Calculated properties

Rb₂TlPO₄ (Imm2, no. 44)
functional: mTASK
computed band gap: 6.09 eV

Au2InSnSb2 (R3m)
functional: rev-vdW-DF2
density of states within about 0.2 eV of the Fermi level: 0.467 states/eV per atom

Hf₃Se₄Te₂ (P3m1, no. 156)
functional: rVV10
density of states within about 0.2 eV of the Fermi level: 0.208 states/eV per atom
shear modulus (Hill average): 20.60 GPa
Young's modulus (Hill average): 50.95 GPa
elastic constant C11: 90.81 GPa
elastic constant C12: 18.43 GPa
elastic constant C13: 12.44 GPa

Ca₂PdO₄ (Cmmm, no. 65)
functional: LDA
remark: doubtful
hole mass (harmonic mean over directions): 1.489 m_e

CdAsP (I2₁2₁2₁, no. 24)
functional: PBEsol
volume: 23.0 Å³/atom

ScAgIn (Amm2, no. 38)
functional: HSE06
volume: 21.1 Å³/atom

ScSnTe (P4/nmm), -1% biaxial strain in the (001) plane
functional: PBEsol
volume: 23.9 Å³/atom

Mg₃STe₂ (P3̄m1, no. 164), +2% biaxial strain in the (10-10) plane
functional: HSE06
lattice constant c: 10.07 Å
density: 4.201 g/cm³
mean distance to the nearest neighbour: 2.799 Å
shortest distance from Te to its first shell of neighbours: 2.916 Å
longest distance from Te to its first shell of neighbours: 2.952 Å
strain normal to the (10-10) plane: -1.233 %

VCr₂ (Fd3̄m, no. 227), on the lattice of NbCr2
functional: SevenNet-l3i5 (machine-learned potential)
lowest optical phonon at the zone centre (negative if imaginary): 133.9 cm⁻¹

K₅NaO₂Po (P4/mmm, no. 123)
functional: LDA
volume: 29.5 Å³/atom

CdSc2ZrO (P4/mmm), on the lattice of MgSc2ZrO
functional: HISS
density of states within about 0.2 eV of the Fermi level: 0.541 states/eV per atom

YCoRuP₂ (F222, no. 22)
functional: PET-OMat-S (machine-learned potential)
volume: 14.7 Å³/atom

CoNi₂Ag (R3̄m, no. 166)
functional: r2SCAN
volume: 12.3 Å³/atom

Mg₄RhCu₃ (P4/mmm, no. 123)
functional: HSE06
remark: doubtful: it includes the strain energy of another functional's geometry
formation energy: -0.24 eV/atom

KRb₃Ag₄Se₄ (I4mm, no. 107), +5.4% shear strain between [001] and [110]
functional: PBEsol
lowest optical phonon at the zone centre (negative if imaginary): 30.40 cm⁻¹

MgCd₂Zn₄O₇ (Cm, no. 8), +0.5% biaxial strain in the (001) plane
functional: HSE06
remark: without LO-TO splitting
highest zone-center phonon frequency: 567 cm-1